DFT results

rhombohedral BaTiO₃
functional: r²SCAN
enthalpy of formation: -3.4 eV atom⁻¹
observed: BaTiO3 (P4mm): formation enthalpy -1659.8 kJ/mol (298 K)

LiIrF₄ (P2₁2₁2)
functional: r2SCAN+U
enthalpy of formation: -2.1 eV atom⁻¹

Mn₂ZnPo₄ (Fd-3m)
functional: r²SCAN
enthalpy of formation: -0.2 eV atom⁻¹

CaYPt2 (P4/mmm)
functional: r²SCAN
enthalpy of formation: -1.2 eV atom⁻¹

BiTaO₄ (Cmc2₁)
functional: HSE06
enthalpy of formation: -2.2 eV atom⁻¹

PbGd2O2 (I4/mmm)
functional: r²SCAN
enthalpy of formation: -2.7 eV atom⁻¹

Ti₂Cd₃C (P6₃/mmc)
functional: r²SCAN
enthalpy of formation: -0.4 eV atom⁻¹

Li7Mn2AgBi4 (Cm)
functional: r2SCAN+rVV10
enthalpy of formation: -0.4 eV atom⁻¹

Na13Hg5 (I4/m)
functional: GGA-PBE
enthalpy of formation: -0.2 eV atom⁻¹

HoGa₂ (P6/mmm)
functional: r²SCAN
enthalpy of formation: -0.7 eV atom⁻¹

NaAgF₄ (C2/m)
functional: r²SCAN
enthalpy of formation: -1.9 eV atom⁻¹

CaLa₃V₄O₁₂ (P-42m)
functional: r²SCAN
enthalpy of formation: -3.2 eV atom⁻¹